First-principles data

HSE06 with spin–orbit coupling run on c-trihafnium tetranitride, hole-type charge carriers finished: absolute Seebeck coefficient S(T = 600 K) at doping level N = 1e+18 cm⁻³ = 600 μV K⁻¹, absolute Seebeck coefficient S(T = 600 K) at doping level N = 1e+19 cm⁻³ = 403 μV K⁻¹, absolute Seebeck coefficient S(T = 600 K) at doping level N = 1e+20 cm⁻³ = 214 μV K⁻¹, absolute Seebeck coefficient S(T = 600 K) at doping level N = 1e+21 cm⁻³ = 82 μV K⁻¹
r2SCAN+U run on Ba2NiO4 [I4/mmm] finished: vibrational contribution to the free energy at 50 K = 45 meV/atom, vibrational contribution to the free energy at 100 K = 43 meV/atom, vibrational contribution to the free energy at 200 K = 30 meV/atom, vibrational contribution to the free energy at 298 K = 8 meV/atom, vibrational contribution to the free energy at 600 K = -101 meV/atom, vibrational contribution to the free energy at 1000 K = -303 meV/atom
r2SCAN+rVV10 run on ordered CuIn₀.₅Ga₀.₅Te₂ [I4̄2m] finished: maximum phonon wavenumber = 227 cm^-1, highest zone-centre LO frequency = 226 cm^-1, DOS-weighted average phonon frequency ωav = 125 cm^-1, θD (from mean phonon frequency) = 241 K, width of the largest phonon bandgap = 9 cm^-1, zero-point energy correction = 23.3 meV/atom
r2SCAN+U run on MnSb2O6 [P-31m], at 600 K finished: heat-carrier mean free path (median) = 18 nm, median speed of heat-carrying phonons = 3.0 km/s, median heat-carrier lifetime = 5.1 ps
r2SCAN+U run on CuNiF₄ [P2₁/c] finished: rms vibrational amplitude of copper along a single axis at T = 298 K = 0.083 Å, rms vibrational amplitude of nickel along a single axis at T = 298 K = 0.076 Å, rms vibrational amplitude of fluorine along a single axis at T = 298 K = 0.104 Å
r²SCAN run on YInTeO6 [P-31c] finished: specific heat at constant volume at 298 K = 0.395 J/g·K
r2SCAN with spin–orbit coupling run on Sr₂ZnHfS₅ [Cmc2₁], electrons in the conduction band finished: peak relaxation-time-normalized power factor at 300 K = 7.3 ×10¹⁰ W/(m K² s), peak relaxation-time-normalized power factor at 600 K = 16 ×10¹⁰ W/(m K² s), peak relaxation-time-normalized power factor at 900 K = 23 ×10¹⁰ W/(m K² s)
r²SCAN run on KYCu₂O₄ [P4/mmm], for T = 600 K finished: median velocity of phonons carrying heat along the best-conducting direction = 3.3 km/s, median lifetime of the phonons responsible for heat conduction along the easiest heat-flow direction = 2.4 ps
r2SCAN+rVV10 run on thallium bismuth diselenide [R3̄m], for T = 300 K finished: heat-carrier mean free path (median) = 10 nm, median speed of heat-carrying phonons = 1.4 km/s, median heat-carrier lifetime = 7.3 ps
r2SCAN with spin–orbit coupling run on SrSF [Cmce], hole-type charge carriers finished: absolute Seebeck coefficient S(T = 900 K) at doping level N = 1e+18 cm⁻³ = 650 μV K⁻¹, absolute Seebeck coefficient S(T = 900 K) at doping level N = 1e+19 cm⁻³ = 452 μV K⁻¹, absolute Seebeck coefficient S(T = 900 K) at doping level N = 1e+20 cm⁻³ = 254 μV K⁻¹, absolute Seebeck coefficient S(T = 900 K) at doping level N = 1e+21 cm⁻³ = 71 μV K⁻¹
HSE06 with spin–orbit coupling run on In3AsP2 [Cc] finished: ni at 600 K = 4.3e+14 cm⁻³, ni at 900 K = 2.5e+16 cm⁻³
r2SCAN+rVV10 run on HgCd4S5 [R3m] finished: calculated direct band gap = 0.92 eV, calculated band gap in the presence of spin-orbit coupling = 0.89 eV